DFT results

CuOSc3 (Cmcm), at 6 GPa by GGA-PBEsol → volume 15 Å³ per atom
Ga2Rh2U (Fmmm) by MACE-MPA-0 (machine-learned potential) → elastic Debye temperature 193.5 K
CoGe2Ni3 (P4mm), +1.6% biaxial strain in the (001) plane by r²SCAN → density of states within about 0.2 eV of the Fermi level 0.677 states/eV per atom, energy relative to the unstrained cell 4.570 meV/atom, mean in-plane stress, positive in tension 3.806 GPa
Al2AsGa2Sb3 (Fmm2), Amm2 order by HSE06 → density 4.791 g/cm³, mean distance to the nearest neighbour 2.550 Å, lattice constant a 8.538 Å, lattice constant b 8.538 Å, lattice constant c 12.05 Å
CoFe3Ni3Pd (Imm2) by r²SCAN → volume 12 Å³ per atom
Sn2YZn2 (P4/nmm) by r²SCAN → lowest optical phonon at the zone centre (negative if imaginary) -56.72 cm⁻¹
AgHfZn6 (P4/mmm) by HSE06 → calculated band gap 0.0 eV
Ni2Au3CuSn6 (P-31m), -0.5% biaxial strain in the (0001) plane by r²SCAN → lattice constant a 7.159 Å, lattice constant c 5.344 Å, density 10.39 g/cm³, mean distance to the nearest neighbour 2.643 Å, shortest distance from Au to its first shell of neighbours 2.672 Å, longest distance from Au to its first shell of neighbours 2.868 Å
InSbSnTe4, sheet by GGA-PBEsol (remark: doubtful) → ionization energy 5.1 eV
VPtS3Se (P3m1), spins alternating (0001) planes by r2SCAN+D3(BJ) → lattice constant a 3.455 Å, lattice constant c 11.12 Å, density 6.083 g/cm³, mean distance to the nearest neighbour 2.397 Å
Nb2Re2S5Te3 (P3m1), +1% biaxial strain in the (0001) plane by r2SCAN+D3(BJ) → density of states within about 0.4 eV of the Fermi level 0.734 states/eV per atom, energy relative to the unstrained cell 1.784 meV/atom, mean in-plane stress, positive in tension 1.259 GPa
RuW3Ni2Cu2Al8 (Fmmm) by r²SCAN → volume 14 Å³ per atom
AlGaS2Se (Cmc21) by HSE06+D3(BJ) → calculated smallest direct gap 3.359 eV, median energy of the optical transitions 7.139 eV
selenium disulfide (P-3m1) by LDA+SOC → calculated smallest direct gap 0.683 eV
CaCu2O3 (Pmmn), +3% uniaxial strain along [100] by SG4 → density of states within about 0.4 eV of the Fermi level 0.296 states/eV per atom, energy relative to the unstrained cell 4.693 meV/atom, uniaxial stress, positive in tension 4.220 GPa
MnSb2Tb (P4/nmm) by PET-OMat-S (machine-learned potential) → volume 24 Å³ per atom
BeCu2Se3SiTe (P1) by GGA-PBEsol → formation energy -0.3 eV per atom
IrMoTaV (F-43m) by r²SCAN → bulk modulus 267 GPa
Al4AsInP4 (Imm2) by GFN1-xTB (tight binding) → elastic Debye temperature 363.1 K
Cd3Se2Sn2Te3 (C2/m) by r²SCAN → volume 28 Å³ per atom
Al6AsNP4 (P3m1) by HSE06 → calculated smallest direct gap 1.004 eV, hole mass (harmonic mean over directions) 0.364 m_e
Hg2SeTe2Zn (P3m1), at 6 GPa by AM05 → reflectance at 589 nm 35.68 %, refractive index at 589 nm 3.504, refractive index at 193 nm 1.518, extinction coefficient at 193 nm 2.153
C32H30O8S2 (P-1), at 2 GPa by LDA (remark: doubtful) → hole mass (harmonic mean over directions) 5.451 m_e
As4La2MnPt3 (P-4m2), no spin by LAK → density of states within about 0.4 eV of the Fermi level 0.453 states/eV per atom